Formula, Case, Theory, Remark, Result
amorphous SiO2 with 4.1 OH per nm², "reaction [C2H3O2]* + WF6 → F* + [C2H3O2]WF5 at a full inhibitor layer of acetic acid (bound by AcOH + OH* → C2H3O2* + H2O; 3.4 per nm²), less one molecule per cell,, 1.45 nm² cell, gas at 10 Pa", transition-state theory on optB88-vdW//r2SCAN+rVV10, not checked against measurements; an unconfirmed saddle; one patch of a glass that a learned potential made; the slab has a lower form; with estimated vibrations, log10(k/s⁻¹) from the adsorbed state at 400 °C 3.4
clean ruthenium (0001) surface, "reaction [C5H14NSi]* + HfCpCl3 → Cl* + [C5H14NSi]Hf(C5H5)Cl2* (HfCpCl3 = trichloro(cyclopentadienyl)hafnium) at a full inhibitor layer of (dimethylamino)trimethylsilane (bound by SiMe3(NMe2) → SiC5H14N* + ½ H2; 1.9 per nm²), A = 1.57 nm², P = 10 Pa", transition-state theory on optB88-vdW//r2SCAN+rVV10, not checked against measurements; an unconfirmed saddle; with estimated vibrations, log10(k/s⁻¹) from the adsorbed state at 250 °C 0.7
amorphous Al2O3 with 7.2 OH per nm², "reaction Mo(cht)(CO)3 → Mo(cht)(CO)2* + CO (Mo(cht)(CO)3 = tricarbonyl(cycloheptatriene)molybdenum) at a full inhibitor layer of acetylacetone (enol) (bound by Hacac + OH* → C5H7O2* + H2O; 3.6 per nm²), 1.11 nm² cell, gas at 10 Pa", transition-state theory on HSE06-D3(BJ)//r2SCAN+rVV10, "not checked against measurements; a surface atom is drawn up, over an unknown barrier; an unconfirmed saddle; one patch of a glass that a learned potential made; the slab has a lower form; with estimated vibrations", log10(k/s⁻¹) from the adsorbed state at 250 °C -15.3
clean tungsten (110) surface, "reaction [C2H5O]* + MoCl5 → Cl* + [C2H5O]MoCl4* at a full inhibitor layer of ethanol (bound by EtOH → C2H5O* + ½ H2; 6.7 per nm²), less one molecule per cell,, A = 1.48 nm², P = 10 Pa", transition-state theory on rev-vdW-DF2//r2SCAN+rVV10, "not checked against measurements; each molecule is taken to wait as the bound ion; from a constrained structure, not a true saddle; the adsorbed precursor is ionized, so this holds only at about one per cell; the reference layer relaxed to a lower form; the top may be a constrained point on the way into the layer; with estimated vibrations", log10(k/s⁻¹) from the adsorbed state at 400 °C 4.1
amorphous Si3N4 with 4.3 NH2 and 4.3 NH per nm², "reaction N-H* + Ru(tmm)(CO)3 → N-Ru(CO)3(tmm·H)* (Ru(tmm)(CO)3 = tricarbonyl(trimethylenemethane)ruthenium) at a full inhibitor layer of acetic acid (bound by AcOH + NH2* → C2H3O2* + NH3; 4.3 per nm²), 1.16 nm² cell, gas at 10 Pa", transition-state theory on rev-vdW-DF2//r2SCAN+rVV10, not checked against measurements; its edge-sharing tetrahedra may be unusually reactive; one patch of a glass that a learned potential made; other bonds change too; the slab has a lower form; with estimated vibrations, log10(k/s⁻¹) from the adsorbed state at 250 °C -12.2
bare Cu(111), "reaction Ru(tmm)(CO)3 → Ru(tmm)(CO)2* + CO* (Ru(tmm)(CO)3 = tricarbonyl(trimethylenemethane)ruthenium) at a full inhibitor layer of CF3COOH (bound by CF3COOH → C2O2F3* + ½ H2; 6.1 per nm²), 1.48 nm² cell, gas at 10 Pa", transition-state theory on optB88-vdW//r2SCAN+rVV10, "not checked against measurements; a surface atom is drawn up, over an unknown barrier; an unconfirmed saddle; with estimated vibrations", log10(k/s⁻¹) from the adsorbed state at 250 °C -4.2
amorphous HfO2 with 6.7×10¹⁴ OH/cm², "reaction O-H* + Ru(tmm)(CO)3 → O-Ru(CO)3(tmm·H)* (Ru(tmm)(CO)3 = tricarbonyl(trimethylenemethane)ruthenium) at a full inhibitor layer of bis(dimethylamino)dimethylsilane (bound by SiMe2(NMe2)2 + H* → SiC4H12N* + C2H7N; 1.7 per nm²), A = 1.19 nm², P = 10 Pa", transition-state theory on HSE06-D3(BJ)//r2SCAN+rVV10, not checked against measurements; one patch of a glass that a learned potential made; with estimated vibrations, log10(k/s⁻¹) from the adsorbed state at 250 °C -9.3